First-principles data

Formula & Symmetry & Case & Theory & Result \\
\hline
Li2SnGeS4 & Cm & -1% biaxial strain in the (100) plane & HSE06 & maximum distance from Li to its first-shell neighbors 2.474 angstrom; lattice strain Δd/d0 of the (100) planes 0.877 % \\
Li₂CdSiS₂Se₂ & Cc & under biaxial strain of +0.75% in the (001) plane & r²SCAN & maximum distance from Li to its first-shell neighbors 2.570 angstrom; lattice strain Δd/d0 of the (001) planes -0.465 % \\
Ir₆LiAl₅ & Cmmm & +1% axial strain in the [001] direction & r²SCAN & maximum distance from Li to its first-shell neighbors 2.591 angstrom; mean transverse strain ε_trans -0.250 % \\